When the (11-20) facet of trigonal barium strontium copper silicide (BaSrCu2Si2) (space group P-3m1, #164) (8.2 Å thick layer) is calculated with r2SCAN meta-GGA, the work function φ is 3.12 eV.

We ran r2SCAN meta-GGA on the (010) facet of orthorhombic Hg2Zn3Se4Te (space group Imm2, #44) (4.2 Å thick layer) and found that its electron affinity is 3.78 eV.